TM gives the (10-11) LaC8 surface in P6/mmm, hexagonal (9.5 Å thick layer) a density of states within about 0.2 eV of the Fermi level of 0.267 states/eV per atom. DFT-HSE06 predicts that the (100) ZrTa2WC4 surface in I-4m2, tetragonal (11.2 Å thick layer) has a density of states within about 0.2 eV of the Fermi level of 0.241 states/eV per atom. DFT-HSE06 predicts that the (001) Ti3Nb2C4 surface in C2/m, monoclinic (6.5 Å thick layer) has a density of states within about 0.2 eV of the Fermi level of 0.571 states/eV per atom. DFT-HSE06 predicts that the (100) In3Ga2Sn2 surface in C2/m, monoclinic (10.2 Å thick layer) has a density of states within about 0.2 eV of the Fermi level of 0.411 states/eV per atom. WC gives the (100) CrFe5Ni6 surface in C2/m, monoclinic (6.1 Å thick layer) (remark: doubtful) a density of states within about 0.2 eV of the Fermi level of 0.942 states/eV per atom, a spin polarisation near the Fermi level of -48.53 % and a largest spin moment on one atom of 2.787 μB. DFT-HSE06 predicts that the (10-10) ScMnGe surface in P-62m, hexagonal (16.9 Å thick layer) has a density of states within about 0.2 eV of the Fermi level of 0.417 states/eV per atom, a spin polarisation near the Fermi level of -38.14 % and a largest spin moment on one atom of 4.016 μB. DFT-PBEsol predicts that the (100) Nb2WSi2 surface in P4/mbm, tetragonal (9.8 Å thick layer) has a density of states within about 0.2 eV of the Fermi level of 0.550 states/eV per atom. DFT-r2SCAN gives Mg6Rh2Pd in P-3m1 a density of states within about 0.2 eV of the Fermi level of 0.261 states/eV per atom. DFT-HSE06 predicts that the (10-10) surface of La3ZnAl3Si2 in P-62m (18.7 Å film) has a density of states within about 0.2 eV of the Fermi level of 0.266 states/eV per atom. DFT-r2SCAN predicts that a (100) film of Pt8Al (about 8 Å thick ({110} on the underlying cubic axes), with Pd for the outermost Pt) has a density of states within about 0.2 eV of the Fermi level of 1.186 states/eV per atom. DFT-r2SCAN predicts that the (11-20) Ag2PdSn surface in P-6m2, hexagonal (7.5 Å thick layer) (remark: doubtful) has a density of states within about 0.2 eV of the Fermi level of 0.447 states/eV per atom. r²SCAN+rVV10 predicts that the (001) rock-salt tantalum monocarbide surface (4.4 Å thick layer) has a density of states within about 0.2 eV of the Fermi level of 0.341 states/eV per atom. DFT-r2SCAN predicts that a (110)-oriented film of Cs2TcBr6 (about 11 Å thick, orientation given in the ordered crystal's axes, with iodine in place of the outermost bromine) has a density of states within about 0.2 eV of the Fermi level of 1.495 states/eV per atom. MS-PBEl predicts that WB4 in P63/mmc has a density of states within about 0.2 eV of the Fermi level of 0.099 states/eV per atom. DFT-r2SCAN predicts that the (100) surface of V2RhGa in I4/mmm (6.2 Å film) has a density of states within about 0.2 eV of the Fermi level of 0.959 states/eV per atom. DFT-r2SCAN predicts that the (100) surface of BaNiSnGe2 in I4mm (4.6 Å film) has a density of states within about 0.2 eV of the Fermi level of 0.625 states/eV per atom.